Simulation summary

Within DFT-r2SCAN, Be₃Cd₃S₅Se [P3m1, #156] (+1% [0001] uniaxial strain) is found to have a harmonic mean of the directional hole effective masses of 0.615 m0, a total energy per atom referenced to zero strain of 0.729 meV/atom and a tension-positive uniaxial stress of 1.286 GPa.
Within DFT-PBEsol, CdZnW2O8 [P2] (+1% uniaxial strain along [010]) is found to have a harmonic mean of the directional hole effective masses of 1.056 m0, a total energy per atom referenced to zero strain of 0.309 meV/atom and a tension-positive uniaxial stress of 1.032 GPa.
Within DFT (LDA), NaCl-type cesium bromide (remark: doubtful) is found to have a harmonic mean of the directional hole effective masses of 1.360 m0.
Within optB86b-vdW, Ge₃N₈Si₃ [Cc, #9] (ε_biax = +2% in the (100) plane) (remark: doubtful) is found to have a harmonic mean of the directional hole effective masses of 1.614 m0.
Within vdW-DF-cx, Hf3N2O3 [Cmcm] (-2.25% uniaxial strain along [100], other dimensions held) is found to have a harmonic mean of the directional hole effective masses of 0.858 m0.
CaAl₂HfO₆ (calcium aluminum hafnium oxide) [Imm2, #44] was studied in DFT-PBE, where its harmonic mean of the directional hole effective masses equals 1.191 m0.
disilicon dinitride oxide (Si₂N₂O) [Cmc2₁, #36] (ε_biax = -0.8% in the (001) plane) was studied in PBEsol+D3(BJ) (remark: doubtful), where its harmonic mean of the directional hole effective masses equals 3.477 m0.
Within rev-vdW-DF2, Ge₅N₈Sn [R3̄m, #166] (remark: doubtful) is found to have a harmonic mean of the directional hole effective masses of 0.848 m0.
Within WC, PbSbS2Br [C2/m] (-1% uniaxial strain along [100]) (remark: doubtful) is found to have a harmonic mean of the directional hole effective masses of 0.699 m0.
Within DFT (LDA), SrTiO3 [Imma] (-2.4% biaxial strain in the (001) plane) is found to have a harmonic mean of the directional hole effective masses of 1.380 m0, a total energy per atom referenced to zero strain of 16.49 meV/atom and an avg. in-plane stress (+ = tension) of -9.848 GPa.
Within DFT (LDA), zirconium titanate (ZrTiO₄) [Pc, #7] (-3.6% (010) biaxial strain, out-of-plane dimension fixed) (remark: doubtful) is found to have a harmonic mean of the directional hole effective masses of 1.964 m0.
Within DFT-PBEsol, AgGaSeTe [Cc, #9] (ε_biax = -2.4% in the (001) plane) (remark: doubtful: the gap is so narrow that the bands may be inverted) is found to have a harmonic mean of the directional hole effective masses of 0.089 m0.
lonsdaleite silicon (ε_biax = -0.5% in the (101̄0) plane) was studied in DFT-PBEsol (remark: doubtful: the gap is so narrow that the bands may be inverted), where its harmonic mean of the directional hole effective masses equals 0.264 m0. As measured, unstrained Si (Fd-3m) has a hole mass of 0.52 m_e (density-of-states, heavy and light bands, split-off band excluded).
Within LAK, Pb2SnHfO6 [P4/mmm] (remark: doubtful) is found to have a harmonic mean of the directional hole effective masses of 1.562 m0.
Within rev-vdW-DF2, Ge₂Te₅Y₂ [P3̄m1, #164] (-0.5% [11̄00] uniaxial strain) is found to have a harmonic mean of the directional hole effective masses of 0.462 m0, a total energy per atom referenced to zero strain of 0.143 meV/atom and a tension-positive uniaxial stress of -0.289 GPa.
GaAl₂As₃ (gallium aluminum arsenide) [Imm2, #44] (pressurized to 1.5 GPa) was studied in GLLB-SC, where its harmonic mean of the directional hole effective masses equals 0.237 m0.